First-principles data

HSEsol predicts that Cs₂PtCl₃F₃ in Fmm2, no. 42 (remark: doubtful: it includes the strain energy of another functional's geometry) has an energy of mixing from Cs2PtF6 and Cs2PtCl6 in the Fm-3m structure of 31.52 meV/atom.